DFT results

Ca2Pd2Bi (C2/c, no. 15) by BLYP (remark: doubtful: it includes the strain energy of another functional's geometry) => enthalpy of formation -0.78 eV atom⁻¹